Computed values

Within HSE06, CuZn7Zr8 in Cmmm (dopant pair: middle) is found to have a DOS within ~0.4 eV of EF of 0.472 states/eV per atom.